Computed values

* AlGaLi2S2Se2 in No. 5, on the lattice of Li2InAlSe2S2: DFT-HSE06 mean distance to the nearest neighbour 2.387 Å, mean distance from the Ga site to its 4 nearest neighbours 2.402 Å
* CdSe in No. 136, on the lattice of CdS: DFT-HSE06 mean distance to the nearest neighbour 2.519 Å, mean distance from the Se site to its 4 nearest neighbours 2.556 Å
* SnW4S3Se7 in P3m1, on the lattice of SnPt4S3Se7: r2SCAN+rVV10 mean distance to the nearest neighbour 2.559 Å, mean distance from the W site to its 6 nearest neighbours 2.550 Å
* N3O4Si2Y3 in No. 119, on the lattice of La3Si2N3O4: DFT-r2SCAN mean distance to the nearest neighbour 2.067 Å, mean distance from the Y site to its first shell of neighbours 2.630 Å